First-principles data

gaseous PdCp(allyl) (name: (allyl)(cyclopentadienyl)palladium) was studied in binary-encounter-Bethe (BEB) theory on G0W0 levels//ωB97X-D3(BJ) (remark: not checked against measurements), where its electron-impact ionisation rate coefficient for Maxwellian electrons at kT = 2 eV equals 1.6e-15 m³/s, its electron-impact ionisation rate coefficient for Maxwellian electrons at kT = 3 eV equals 9.4e-15 m³/s, its electron-impact ionisation rate coefficient for Maxwellian electrons at kT = 5 eV equals 4.8e-14 m³/s and its electron-impact ionisation rate coefficient for Maxwellian electrons at kT = 10 eV equals 2.2e-13 m³/s.
Cu(cod) adsorbed on Al/Cu-terminated η2-CuAl(001) (axes b < c < a) (cod: 1,5-cyclooctadiene) was studied in rev-vdW-DF2 (remark: this method missed its lab check), where its reaction energy of formation from solid copper, gaseous CH$_4$ and gaseous H$_2$ equals 7.22 eV.